Computed values

At the r²SCAN level, antimony incorporated on the silicon sublattice (site 2 of 2) in ordered Si0.5Ge0.5 (I212121, no. 24) (1 of 16 replaced) shows a ΔE_sub of 1.09 eV.

According to PBEsol, cadmium incorporated on the gallium sublattice (site 2 of 3) in Ga4AlB3N8 (Pmm2, no. 25) (1 of 8 replaced) (remark: doubtful: it includes the strain energy of another functional's geometry) has a ΔE_sub of 3.95 eV.